First-principles data

- amorphous InGaZnO$_4$ with a low mass density of 4.75 g cm⁻³, H on metal at interstitial H (charge -1): HSE06 on r2SCAN geometries (remark: such values missed their lab check, which had only other elements; a learned potential made the glass; some sites aren't minima in HSE06; some sites include a lasting rearrangement of the glass; most sites probably have a lower form) absolute ²H quadrupole coupling constant C_Q, averaged over 32 sites 0.062 MHz, lower end of the range of ²H C_Q magnitudes at 32 sites 0.035 MHz, highest absolute value of C_Q(²H) across 32 sites 0.093 MHz, standard deviation (1σ) of the magnitude of the ²H quadrupolar coupling constant C_Q over 32 sites 0.014 MHz, size of the quadrupole coupling C_Q of ²H (mean over the 8 sites where it's bonded to 1 Ga) 0.076 MHz, size of the quadrupole coupling C_Q of ²H (mean over the 3 sites where it's bonded to 1 Ga and 1 Zn) 0.064 MHz